Computed values

1. clean C54 TiSi$_2$(001) surface, surface Ti atom (bonded to 7 Si, and to O of the adsorbate; 0.1 Å below the adsorbate-free surface's top heavy atom) beside reacted O3 (split into 3 × O (on Si and Ti)), 0.64 nm⁻² coverage: RPBE ΔSCF on r2SCAN+rVV10 geometries (remark: its lab check passed, but had no case like this; the thin slab distorts; the surface is metastable, as it has a lower form; its calibration, in a metal, may not carry over; other products may be lower) E$_B$(Ti 2p3/2) (E$_F$ = 0, calibrated to one experimental line) 453.75 eV
2. bare TiN(100), surface Ti atom (bonded to 5 N, and to C of the adsorbate; 0.1 Å below the adsorbate-free surface's top heavy atom) beside intact adsorbed AlMe2Cl, coverage 0.86 per nm²: PBEsol ΔSCF on r2SCAN+rVV10 geometries (remark: its lab check passed, but had no case like this; its calibration, in a metal, may not carry over) E$_B$(Ti 2p3/2) (E$_F$ = 0, calibrated to one experimental line) 454.80 eV
3. (001)-oriented monoclinic HfO$_2$ between two (111)-oriented TiN electrodes, mean line of the regular Ti atoms inside the electrode in a stack: LAK ΔSCF on r2SCAN geometries (remark: one small model of the interface) E$_B$(Ti 2p3/2) relative to E$_F$, calibrated to one measured peak 455.08 eV
4. bare rutile TiO2(110), surface Ti atom (bonded to 5 O, and to N of the adsorbate; 1.1 Å below the adsorbate-free surface's top heavy atom) beside the adsorbed product of the step Hf(NMe2)4 → Hf(NMe2)3* + NMe2*, coverage 0.87 per nm²: PBEsol ΔSCF on r2SCAN+rVV10 geometries (remark: its lab check passed, but had no case like this; its calibration, in a metal, may not carry over; the product may have lower forms; less sure, as electrons probably drifted into a level that the hole pulls down; less sure for a transition metal in a compound) Ti 2p3/2 XPS binding energy referred to the vacuum level of the surface before adsorption and calibrated to a single measured peak 463.36 eV